We ran RPBE//r2SCAN+rVV10 on the reaction Mn* + 2 Cl* + 2 CF3COOH(g) → Mn vacancy + Mn(CF3COO)2(g) + 2 HCl(g) at a top Mn atom (originally bonded to 5 Cl) on (10-14)-oriented MnCl2 surface (periodic surface cell, 1.58 nm² in area) (remark: r2SCAN+rVV10 missed its lab check on which materials etch) and found that its overall reaction energy per atom removed is 1.64 eV.
When the reaction Cd* + 2 F* + 2 HBr(g) → Cd vacancy + CdBr2(g) + 2 HF(g) at a top Cd atom (originally bonded to 7 F) on (111)-oriented CdF2 surface (periodic surface cell, 1.50 nm² in area) is calculated with r2SCAN+rVV10 (remark: this method missed its lab check on which materials etch), the overall reaction energy per atom removed is 2.63 eV.
We ran r2SCAN+rVV10 on the etch reaction ZnF2(s) + 2 Hacnac(g) → Zn(acnac)2(g) + 2 HF(g) (acnac = 4-iminopent-2-en-2-olate) of bulk solid phase of ZnF2 in P42/mnm and found that its overall reaction energy per atom removed is 1.88 eV.
We ran HSE06-D3(BJ)//r2SCAN+rVV10 on the reaction Pb* + 2 F* + SiH4(g) → Pb vacancy + PbHF(g) + SiH3F(g) at a top Pb atom (originally bonded to 7 F) on β-PbF2(111) (1.35 nm² cell) (remark: r2SCAN+rVV10 missed its lab check on which materials etch; may include a rearrangement of the surface; the vacancy's form may be peculiar to r2SCAN+rVV10) and found that its overall reaction energy per atom removed is 3.25 eV.
We ran RPBE//r2SCAN+rVV10 on the reaction Al* + 3 F* + pyridine(g) → Al vacancy + AlF3(py)(g) (py = pyridine) at a top Al atom (originally bonded to 5 F) on amorphous AlF3 (1.39 nm² cell) (remark: not checked against measurements; one site of one small amorphous model) and found that its overall reaction energy per atom removed is 0.89 eV.
We ran ωB97M-V//r2SCAN+rVV10 on the reaction Sn* + 4 F* + 4 SiH4(g) → Sn vacancy + SnH4(g) + 4 SiH3F(g) at a top Sn atom (originally bonded to 6 F) on (001)-oriented SnF4 surface (periodic surface cell, 1.65 nm² in area) (remark: r2SCAN+rVV10 missed its lab check on which materials etch) and found that its overall reaction energy per atom removed is 0.97 eV.
When the reaction Cu* + Cl* + PEt3(g) → Cu vacancy + CuCl(PEt3)(g) at a top Cu atom (originally bonded to 3 Cl) on (110)-oriented CuCl surface (periodic surface cell, 1.60 nm² in area) is calculated with HSE06-D3(BJ)//r2SCAN+rVV10 (remark: not checked against measurements; the whole slab distorted, so it may not be the real surface), the overall reaction energy per atom removed is 0.49 eV.
We ran rev-vdW-DF2//r2SCAN+rVV10 on the etch reaction InF3(s) + NMe3(g) → InF3(NMe3)(g) of bulk solid phase of InF3 in R-3c (remark: only r2SCAN+rVV10 has a lab check's verdict) and found that its overall reaction energy per atom removed is 1.33 eV.
When the reaction Hf* + 4 Cl* + 4 NH3(g) → Hf vacancy + Hf(NH2)4(g) + 4 HCl(g) at a top Hf atom (originally bonded to 4 O and 3 Cl) on chlorinated m-HfO2(-111), Cl areal density 9.2 × 10¹⁴ cm⁻² (periodic surface cell, 1.31 nm² in area) is calculated with ωB97M-V//r2SCAN+rVV10 (remark: r2SCAN+rVV10 missed its lab check on which materials etch; includes the strain of a crowded layer; may include a rearrangement of the surface), the overall reaction energy per atom removed is 5.85 eV.
When the reaction Ga* + 3 F* + 3 HCOOH(g) → Ga(HCOO)3(g) + 3 HF(g) at the added Ga atom (originally bonded to 6 F) on GaF3(01-12) with one added GaF3 unit (periodic surface cell, 2.01 nm² in area) is calculated with rev-vdW-DF2//r2SCAN+rVV10 (remark: r2SCAN+rVV10 missed its lab check on which materials etch), the overall reaction energy per atom removed is 1.63 eV.
When the etch reaction 1/2 Ga2O3(s) + 3 HCl(g) + DME(g) → GaCl3(DME)(g) + 1.5 H2O(g) (DME = 1,2-dimethoxyethane) of bulk solid phase of Ga2O3 in C2/m is calculated with r2SCAN+rVV10, the overall reaction energy per atom removed is -1.07 eV.
When the etch reaction 1/2 Y2O3(s) + 3 CH3COOH(g) → Y(CH3COO)3(g) + 1.5 H2O(g) of bulk solid phase of Y2O3 in Ia-3 is calculated with HSE06-D3(BJ)//r2SCAN+rVV10 (remark: only r2SCAN+rVV10 has a lab check's verdict), the overall reaction energy per atom removed is 0.54 eV.
When the reaction Zr* + 4 F* + 2 HBr(g) → ZrF2Br2(g) + 2 HF(g) at the added Zr atom (originally bonded to 6 F) on β-ZrF4(100) slab with one ZrF4 unit added (periodic surface cell, 1.54 nm² in area) is calculated with rev-vdW-DF2//r2SCAN+rVV10 (remark: r2SCAN+rVV10 missed its lab check on which materials etch), the overall reaction energy per atom removed is 1.79 eV.
When the etch reaction TiO2(s) + 4 CF3COOH(g) → Ti(CF3COO)4(g) + 2 H2O(g) of bulk solid phase of TiO2 in I41/amd is calculated with RPBE//r2SCAN+rVV10 (remark: only r2SCAN+rVV10 has a lab check's verdict; the last uptake includes an O atom's return to its site), the overall reaction energy per atom removed is 0.79 eV.
When the reaction Ca* + 2 F* + Si(CH3)3(OCH3)(g) → Ca vacancy + CaF(OCH3)(g) + SiF(CH3)3(g) at a top Ca atom (originally bonded to 7 F) on CaF2(111) (1.52 nm² cell) is calculated with RPBE//r2SCAN+rVV10 (remark: r2SCAN+rVV10 missed its lab check on which materials etch), the overall reaction energy per atom removed is 4.82 eV.
When the etch reaction LaCl3(s) + CF3COOH(g) → LaCl2(CF3COO)(g) + HCl(g) of bulk solid phase of LaCl3 in P63/m is calculated with RPBE//r2SCAN+rVV10 (remark: only r2SCAN+rVV10 has a lab check's verdict), the overall reaction energy per atom removed is 1.34 eV.